DFT results

| compound | system | functional | remark | √(C33^D/ρ) [km/s] |
|---|---|---|---|---|
| wurtzite AlN with Mg on 25% of the cation sites and Hf on 25% of the cation sites | stress-free, one quasi-random Al24Mg12Hf12N48 cell | r2SCAN+rVV10 | - | 6.63 |
| wz-GaN:Ca,Zr with 8.33% Ca and 8.33% Zr as percentages of all cation sites | (0001) thin film under +2% biaxial strain, one quasirandom Ga₄₀Ca₄Zr₄N₄₈ supercell | LDA | not checked against measurements | 7.05 |
| wz-AlN:Zn,Ge with 25% Zn and 25% Ge as percentages of all cation sites | stress-free, Al₂₄Zn₁₂Ge₁₂N₄₈ SQS supercell, one configuration | LDA | - | 9.00 |
| wz-Al₀.₆₇Sc₀.₃₃N:Ca,Si with 4.17% Ca and 4.17% Si as percentages of all cation sites | stress-free, Al₂₈Sc₁₆Si₂Ca₂N₄₈ SQS supercell, one configuration | HSE | - | 8.73 |